Task: estimate the optB88-vdW result for Pd4ZnPb (P-6m2).
Answer: density of states within about 0.2 eV of the Fermi energy 0.393 states/eV per atom

Q: What does LDA give for vanadium diselenide (VSe2) (P-3m1)?
A: The density of states within about 0.2 eV of the Fermi energy is 0.781 states/eV per atom, the maximum local spin moment is 0.005 Bohr magnetons and the spin polarisation in the vicinity of the Fermi level is 0.79 %.

Task: estimate the LDA result for Sn2VS6 (P-3m1) (+3% uniaxial strain parallel to [0001]).
Answer: density of states within about 0.2 eV of the Fermi energy 0.285 states/eV per atom, spin polarisation in the vicinity of the Fermi level 90.46 % and maximum local spin moment 1.053 Bohr magnetons

Task: estimate the WC result for SnGaAu4 (R3).
Answer: density of states within about 0.2 eV of the Fermi energy 0.296 states/eV per atom

Task: estimate the PBEsol result for Ti4CN3 (Cmmm) (+1% biaxial strain in the (001) plane).
Answer: density of states within about 0.2 eV of the Fermi energy 0.357 states/eV per atom, elastic strain energy 3.474 meV/atom and average in-plane stress (tensile positive) 5.982 GPa

Task: estimate the LDA result for Nb2Zr2HfN5 (I4mm) (at 5 GPa).
Answer: density of states within about 0.2 eV of the Fermi energy 0.338 states/eV per atom

Q: What does LDA give for HFeSe2 (Pnnm)?
A: The density of states within about 0.2 eV of the Fermi energy is 0.600 states/eV per atom, the spin polarisation in the vicinity of the Fermi level is 8.64 % and the maximum local spin moment is 0.549 Bohr magnetons.

Q: What does PBEsol give for Ni2Pd2GeSi3 (Pm) (+1.5% equibiaxial strain in (001))?
A: The density of states within about 0.2 eV of the Fermi energy is 0.282 states/eV per atom, the elastic strain energy is 3.751 meV/atom and the average in-plane stress (tensile positive) is 3.057 GPa.